Q: What does r2SCAN-D4//ωB97X-D3(BJ) give for gaseous GaH2(NHMe) (name: dihydrido(methylamido)gallium) (remark: not checked against measurements; the ion is at best metastable)?
A: The AEA is 0.01 eV and the vertical detachment energy (VDE) of the anion is 0.71 eV.